Calculated properties

| crystal | case | functional | remark | result |
|---|---|---|---|---|
| clean Rh(111) surface | surface Rh atom (bonded to 9 Rh, and to Si of the adsorbate; level with the adsorbate-free surface's top heavy atom; one of 2 alike) beside reacted SiMe3Cl (split into C2H6Si (on Rh), CH3 (on Rh) and Cl (on Rh)), θ = 1.01 nm⁻² | RPBE ΔSCF on r²SCAN+rVV10 geometries | its lab check passed, but had no case like this; other products may be lower | Rh 3d5/2 binding energy (referenced to the Fermi level, calibrated to one measured line) 306.77 eV; rhodium 3d5/2 core-electron binding energy shift (ΔCEBE) from the same level in the substrate -0.45 eV |
| diamond (carbon) | Pd_C defect, charge state -1, 3 unpaired electrons | HSE06 | its small supercell probably lowers the symmetry; from a small supercell, whose images affect the defect strongly | on-site force constant of Pd along the softest direction 39.0 eV/Å²; middle eigenvalue of the on-site force-constant matrix of Pd 39.3 eV/Å²; on-site IFC of Pd (stiffest axis) 39.3 eV/Å² |
| amorphous Ga-Zn oxide (Ga:Zn = 5:1) | O atom (neighbours Ga at 1.87 Å (which has 3 O), Ga at 1.88 Å (5 O), Ga at 1.95 Å (5 O); 2.82 Å from the defect) at an O vacancy holding one H (charge 0; as H on metal; the missing O was bonded to 3 Ga; nearest metals Ga at 1.7 Å, Ga at 1.8 Å, Ga at 2.0 Å, Ga at 3.2 Å and Ga at 3.5 Å) | LAK on r²SCAN geometries | a learned potential made the glass; this form is never the stable one in HSE06 | l = 0 component of the spin population in the atom's PAW augmentation sphere 0.008 electrons; p-orbital spin population in the atom's PAW sphere 0.040 electrons |
| amorphous Si3N4 film surface with NH2 and NH site densities of 4.3 and 4.3 nm⁻², respectively | Co(CO)3(NO) adsorbed, supercell area of 1.16 nm² | transition-state theory on ωB97M-V//r²SCAN+rVV10 | not checked against measurements; its electronic state is in doubt; one patch of a glass that a learned potential made; the reference surface relaxed to a lower form; the slab has a lower form | molecular desorption activation energy from the local Arrhenius slope at 250 °C 0.48 eV; log10 of the rate constant for non-dissociative desorption in s⁻¹ at 150 °C 11.1; log10 of the rate constant for non-dissociative desorption in s⁻¹ at 250 °C 12.2; log10 of the rate constant for non-dissociative desorption in s⁻¹ at 350 °C 13.0 |